MACE-MPA-0 (machine-learned potential) run on tetragonal Ti3Cu4 (space group No. 139) finished: frequency of the lowest Γ-point optical mode (negative values denote imaginary frequencies) = 107.1 1/cm